* KFeF6 [R-3], on the lattice of KOsF6: HSE06 hole effective mass (harmonic mean over directions) 3.958 m0, largest atomic spin magnetic moment 2.793 μ_B
* Mn2CoMg [F-43m]: SevenNet-0 (machine-learned potential) (remark: not the ground state) enthalpy of formation 0.23 eV atom⁻¹